| Compound | Space group | Case | Theory | Result |
|---|---|---|---|---|
| TaWMo2Si8 | Cmm2 | 3 GPa | PBE | calculated band gap 0.00 eV |
| zincblende gallium mononitride | - | +2.4% strain along [001], no Poisson relaxation | revPBE+D3 | energy relative to the unstrained cell 5.135 meV/atom; uniaxial stress, positive in tension 6.199 GPa |